Calculated properties

ScSbSe2Te in R3m, #160 | PET-MAD-S 1.6+D3(BJ) (machine-learned potential) (remark: without LO-TO splitting) | maximum zone-center phonon frequency (no LO-TO splitting): 257 cm^-1
Cd2SSe in P3m1, -0.75% uniaxial strain along [0001] | Stillinger-Weber (force field) (remark: without LO-TO splitting) | maximum zone-center phonon frequency (no LO-TO splitting): 364 cm^-1